First-principles data

transition-state theory on optB88-vdW//r2SCAN+rVV10 gives dicarbonyl(methylcyclopentadienyl)(nitrosyl)molybdenum adsorbed on clean Co(0001) (0.84 nm² cell, gas at 10 Pa) (remark: not checked against measurements) a log10 θeq of the intact molecule at 250 °C, neglecting reactions of 0.0.

RPBE//r2SCAN+rVV10 gives the reaction MoOF4 → MoOF3* + F* on disordered RuO2 layer on Ru(0001), with 3.8 OH per nm² (a model of ruthenium's native oxide) (1.57 nm² cell) (remark: r2SCAN+rVV10 missed its lab check on barriers; a structure isn't fully relaxed; its electronic state is in doubt; one patch of a glass that a learned potential made) an apparent barrier (transition state vs. separated reactants) of 0.62 eV.

r2SCAN+rVV10 gives wurtzite AlN alloyed with Lu at 25% of the cation sites (stress-free, one quasi-random Al36Lu12N48 cell, lowest unconstrained path found for polarization reversal in 48 formula units) a volume per cation at the transition state of 23.79 Å³, a (c/a)_TS of 1.573 and a calculated energy band gap (at the transition state) of 3.4 eV.

r2SCAN meta-GGA gives N at the fcc Cu Σ13 (510)[001] symmetric tilt boundary (most stable site, one solute atom per 0.98 nm²) a d_min(N-Cu) at the N solute of 1.92 Å, a Bader partial charge of the N impurity atom of -1.25 e and a site volume of the N solute from Voronoi tessellation of 8.1 Å³.

scalar-relativistic PBE0 predicts that the Na–K pair (neutral atoms, isolated) (lowest electronic state found, spin-unrestricted) (remark: unlike r2SCAN's) has a net unpaired electron count at an internuclear distance of 0.7 Å of 0.00.

rev-vdW-DF2 gives CH3CC adsorbed on Mo(321) an adsorbate net charge from Bader charge analysis of -1.39 e, a ΔΦ (after minus before adsorption) at one adsorbate per 1.11 nm² of -0.17 eV and a highest harmonic vibrational frequency of the adsorbate of 2969 cm⁻¹.

r2SCAN + spin-orbit coupling + Boltzmann transport with a constant mean free path predicts that Lu₇Te (Cmcm, no. 63) (r2SCAN structure, axes a < b < c) (remark: the same calculation in r2SCAN missed its lab check; a lower, magnetic state may exist; so anisotropic that a polycrystal's value can lie far from the mean) has an ordinary Hall coefficient R0 at 295 K in a weak field parallel to a (negative for electron-like carriers) of -15.8 ×10⁻¹⁰ m³/C, an ordinary RH (B ∥ b, B → 0, 295 K) of -1.15 ×10⁻¹⁰ m³/C, a 295 K low-field ordinary Hall coefficient (B along c, electrons negative, holes positive) of -4.75 ×10⁻¹⁰ m³/C and a direction-averaged ordinary low-field Hall coefficient RH at 295 K (negative for electrons) of -7.24 ×10⁻¹⁰ m³/C.

r2SCAN+rVV10 gives the reaction Cl* + H* → HCl(g) (recombinative desorption) at the two atoms of one dimer (Ge-Cl and Ge-H) on otherwise H-covered germanium(001)-2×1, strained by −3.0% in-plane (2.41 nm² cell) a d(Cl–H) at the TS (bond formed) of 1.41 Å, a R(Ge-H) in the transition-state geometry, bond broken of 2.10 Å, a R(Ge-Cl) in the transition-state geometry, bond broken of 2.65 Å and a lower bound on ν_imag at the transition state of 126 cm⁻¹.

HSE06 ΔSCF on r2SCAN+rVV10 geometries gives a surface Hf atom (bonded to 6 O, and to S of the adsorbate; 2.0 Å below the adsorbate-free surface's top heavy atom; one of 2 alike) beside the adsorbed product of the step OH* + EtSH → SEt* + H2O on hydroxylated monoclinic HfO2(-111), with 2.3 terminal OH and 2.3 bridging OH per nm² (coverage 0.76 per nm²) (remark: its lab check passed, but had no case like this; the product may have lower forms; less sure for a transition metal in a compound) a Hf 4f7/2 binding energy shift relative to the substrate peak of -0.02 eV.

r2SCAN on HSE06 geometries predicts that a pair made of hydrogen at an interstitial site and a nitrogen-site vacancy (Hᵢ–V_N) in β-silicon nitride (charge +1, spin 1/2, on the N site with 3 Si at a mean 1.73 Å, about Cs symmetry, nucleus: Si with 3 N at 1.69 to 1.71 Å, 3.1 Å from the atom with the most spin) (remark: this charge is never the stable one) has a ∫(ρ↑ − ρ↓) dV over the atom's Voronoi cell of 0.160 electrons.

PBEsol on r2SCAN+rVV10 geometries predicts that perovskite-phase SrTiO₃ with La occupying 4 of the Sr sites and Al occupying 4 of the Ti sites in 8 formula units (one quasi-random cell, stress-free, space group Cc, pseudocubic axes a ≤ b ≤ c) (remark: not checked against measurements) has an average titanium Born charge along a of 5.98 e, an avg. Ti Born effective charge (BEC, bb component) of 6.15 e, a mean Born effective charge Z*cc of Ti of 6.15 e, an average aluminum Born charge along a of 3.38 e, an avg. Al Born effective charge (BEC, bb component) of 3.40 e and a mean Born effective charge Z*cc of Al of 3.40 e.

scalar-relativistic r2SCAN gives the F–Sb pair (neutral atoms, isolated) (lowest electronic state found, positive if the Sb end is positive) a dipole moment with the atoms 1.1 Å apart of -2.66 D, a dipole moment with the atoms 1.2 Å apart of -2.08 D, a dipole moment with the atoms 1.3 Å apart of -1.52 D, a dipole moment with the atoms 1.4 Å apart of -0.95 D, a dipole moment with the atoms 1.5 Å apart of -0.36 D and a dipole moment with the atoms 1.6 Å apart of 0.24 D.

HISS + transition-state theory with r2SCAN prefactors gives oxygen vacancy in low-density amorphous InGaZnO₄ (4.75 g/cm³) (168-atom sample no. 4) (remark: a learned potential made the glass; not checked against measurements; corrected for the glass's own relaxation) a log10 of the defect diffusion coefficient in cm²/s for charge state +2 at 100 °C of -22.4, a log10 of the defect diffusion coefficient in cm²/s for charge state +2 at 200 °C of -18.0, a log10 of the defect diffusion coefficient in cm²/s for charge state +2 at 300 °C of -15.1 and a log10 of the defect diffusion coefficient in cm²/s for charge state +2 at 400 °C of -13.1.

HISS predicts that Cl interstitial in amorphous In-Ga-Zn-O (In:Ga:Zn = 1:1:2) (at a site where it rests at charge -1 as a chloride ion, with Cl bonded to Zn at 2.46 Å, Zn at 2.56 Å, Zn at 2.61 Å, In at 2.72 Å, Fermi level at the conduction band minimum, against ½Cl2) (remark: a learned potential made the glass; not checked against measurements; one site in one model) has a charged-state formation energy (q = -1) of -1.33 eV.

PBE0-D3(BJ)/SMD//B3LYP-D4 with no outer waters predicts that the reaction [Ce(H₂O)₈]³⁺ + C₂H₄NO₂⁻ ⇌ [Ce(C₂H₄NO₂)(H₂O)₇]²⁺ + H₂O in aqueous solution (ligand, in any protonation state: glycinate) (remark: the same calculation in ωB97M-V/SMD missed its lab check; the method's mean absolute error on like measurements is 8.8 log units) has a log₁₀ K_bind (25 °C) of 7.1.

rev-vdW-DF2 predicts that MoS₂ (4 ML, layer sequence AbA BcB AbA BcB) (sites lettered from the bottom, anions in capitals, doped by two symmetric gates, carriers at 300 K, atoms held fixed) (remark: not checked against measurements) has a proportion of carriers residing in layer 3 from the bottom for a total sheet electron density of 1×10¹³ cm⁻² of 0.37, a proportion of carriers residing in layer 4 from the bottom for a total sheet electron density of 1×10¹³ cm⁻² of 0.15, a proportion of carriers residing in layer 1 from the bottom for a total sheet electron density of 3×10¹³ cm⁻² of 0.27, a proportion of carriers residing in layer 2 from the bottom for a total sheet electron density of 3×10¹³ cm⁻² of 0.23, a proportion of carriers residing in layer 3 from the bottom for a total sheet electron density of 3×10¹³ cm⁻² of 0.30 and a proportion of carriers residing in layer 4 from the bottom for a total sheet electron density of 3×10¹³ cm⁻² of 0.20.

DFT (PBEsol) gives manganese-doped HfO₂, antipolar orthorhombic phase (Pbca), 6.25% of cation sites doped, 3.12% of oxygen sites vacant as compensation (stress-free, one quasi-random Hf30Mn2O62 cell) (remark: not checked against measurements) an energy above the polar orthorhombic phase (Pca2_1) of -14.4 meV per formula unit.

r2SCAN + spin-orbit coupling + Boltzmann transport with a constant relaxation time gives NbRuB (Pmma, no. 51) (r2SCAN structure, axes b < c < a) (remark: the same calculation in r2SCAN missed its lab check on Hall coefficients for a constant mean free path; a component's sign depends on the scattering that is assumed; so anisotropic that a polycrystal's value can lie far from the mean) an ordinary Hall coefficient R0 at 295 K in a weak field parallel to a (negative for electron-like carriers) of 1.15 ×10⁻¹⁰ m³/C, an ordinary RH (B ∥ b, B → 0, 295 K) of -10.5 ×10⁻¹⁰ m³/C, a 295 K low-field ordinary Hall coefficient (B along c, electrons negative, holes positive) of -2.73 ×10⁻¹⁰ m³/C and a direction-averaged ordinary low-field Hall coefficient RH at 295 K (negative for electrons) of -4.04 ×10⁻¹⁰ m³/C.

r2SCAN on r2SCAN+rVV10 geometries predicts that the reaction Mg-O + H2O → Mg-OH + H-O of one molecule with one Mg-O bond in a-MgAl₂O₄ (at one 2.14 Å bond picked for a low product, with the attacked Mg bonded to 5 O, and the leaving O to 2 Al and 2 Mg at angles of 106°, 116° and 130° to the bond) (remark: not checked against measurements; a learned potential made the glass; other bonds change too; the search is unsure in glasses with a metal; includes a lasting rearrangement of the glass) has an energy of the unreacted molecule adjacent to the bond vs. the isolated molecule and guest-free glass of -0.16 eV.

ωB97X-D3(BJ) predicts that the gas-phase ligand exchange WF6 + SiH2I2 → WF5I + SiH2FI has an entropy change of the reaction at 298 K and 1 bar of 21.1 J/(mol K) and a zero-point energy correction to the reaction enthalpy of 0.1 kJ mol⁻¹.

ωB97X-D3(BJ) predicts that the reactant complex of the gas-phase ligand exchange Al(CH3CH(CH3)O)(CH3)2 + SiH3N(CH3)2 → Al(N(CH3)2)(CH3)2 + SiH3OCH(CH3)2 (singlet) has a r(Si–O) for the bond made in the reaction of 2.00 Å and a Mayer bond order of the Si–O bond formed in the reaction of 0.46.

DFT (PBEsol) gives a single Ru adatom on Ru(0001) with Mg in a quarter of its top layer (remark: the added element's arrangement is assumed) an exchange-reaction energy with a surface atom of -1.277 eV.

ωB97M-V//ωB97X-D3(BJ) predicts that the unimolecular decomposition of ZrF₄(C₂H₄)(g) to ZrF₃(C₂H₄)(g) and F(g) (remark: not checked against measurements) has a bond dissociation energy (BDE) at 0 K of 6.03 eV.

BEEF-vdW on rescaled rev-vdW-DF2 geometries gives substitutional Ta at the Al site 2.7 Å below the Al-terminated γ-TiAl(110) surface (indices of the four-atom cell) (remark: the same calculation in rev-vdW-DF2 missed its lab check on pure metals) a ΔE_sub (Ta from Ta(s), Al to Al(s)) of 1.17 eV and an energy of the impurity at this site relative to the same kind of site 5.5 Å deep (negative means more stable here) of 0.09 eV.

PBEsol on r2SCAN geometries gives potassium interstitial in amorphous TiSi₂O₆ (charge +1, Fermi level at mid-gap, mean over cells' lowest sites) (remark: not checked against measurements; a learned potential made the glass) a solution energy with respect to elemental bulk K of -3.31 eV and a solution energy with a gas-phase K atom as reference of -4.24 eV.

DFT (PBEsol) predicts that interstitial lithium (Liᵢ) diffusion in monoclinic zirconia (path: the lowest for long-range travel within one plane, charge +1) (remark: a rival form or path lies close; not checked against measurements) has a migration volume ΔVm = ∂Em/∂P of 1.6 Å³, a ∂Em/∂ε_biax in the (001) plane, tensile strain positive of -39 meV/% and a slope of the hopping barrier versus tensile strain for uniaxial loading along [100] of 26 meV/%.

transition-state theory on r2SCAN+rVV10 gives the reaction Ru(EtCp)2 → Ru(EtCp)* + EtCp* (Ru(EtCp)2 = bis(ethylcyclopentadienyl)ruthenium) at a full inhibitor layer of butylphosphonic acid (bound by BuPO3H2 → PC4H10O3* + ½ H2; 5.4 per nm²), less one molecule per cell, on bare W(110) (1.48 nm² cell, gas at 10 Pa) (remark: not checked against measurements; from a constrained structure, not a true saddle; the final products' energy is unknown; the inhibitors move aside, over an unknown barrier; the reference layer relaxed to a lower form; with estimated vibrations) a log10(net TOF / s⁻¹) at 150 °C, without competing reactions of -106.1, a log10(net TOF / s⁻¹) at 250 °C, without competing reactions of -86.2 and a log10(net TOF / s⁻¹) at 350 °C, without competing reactions of -72.6.

B3LYP-D4/C-PCM predicts that the oxidation of the Ge-Si bond in the SiGe cluster model GeH(GeH₃)(SiH₃)-SiH₃ by aqueous peracetic acid (3 further explicit waters, etchant at 1 mol/L, one-step oxidation) (remark: this method missed its lab check; ωB97M-V's barriers for Ge and SiGe are far above those from measured etch rates) has a free energy difference at 25 °C between the two points that fix the ωB97M-V barrier (upper minus lower) of 102.4 kJ mol⁻¹.

transition-state theory on r2SCAN+rVV10 gives one HF molecule in phosphorus-doped oxide (PSG) with 1 P per 8 Si (Si₃₂P₄O₇₄ cell) (at one cell's bottleneck, in a ring of 8 Si, 1 P and 9 O atoms, centred 2.24 Å from the nearest atom of the undisturbed glass, closest contact H to O 1.51 Å) (remark: not checked against measurements; the glass is a bond-switching model; may hold only below about 10^-1 Pa; uncertain by an order of magnitude or more; a real film may be far more permeable) a log10 permeability coefficient (mol m⁻¹ s⁻¹ Pa⁻¹) for that cell at 25 °C, dilute gas of -16.2.

r2SCAN meta-GGA gives W on Nb's site in Nb2N (P-31m) (remark: not checked against measurements) a heat of solution of tungsten (references: bulk W and bulk Nb) of 1.38 eV.

scalar-relativistic MP2 gives the Ti–Zr pair (neutral atoms, isolated) (lowest electronic state found, relative to the separate atoms) (remark: not checked against measurements) an interatomic potential at 0.35 Å of 4172.8 eV, an interatomic potential at 0.4 Å of 2871.9 eV, an interatomic potential at 0.45 Å of 2051.3 eV, an interatomic potential at 0.5 Å of 1509.7 eV, an interatomic potential at 0.6 Å of 864.3 eV and an interatomic potential at 0.7 Å of 516.5 eV.

ωB97M-V/C-PCM//B3LYP-D4 gives the wet-etch reaction in which aqueous F⁻ breaks the Si-Si bond of silicon modeled as a Si(OH)₃-SiH₃ cluster (no further explicit waters, etchant at 1 mol/L, associative path) (remark: this method missed its lab check; with so few waters the separated reactants lie too high, so the etchant seems too reactive) a relative Gibbs energy of the post-reaction complex (25 °C, separated reactants as zero) of -127.7 kJ mol⁻¹.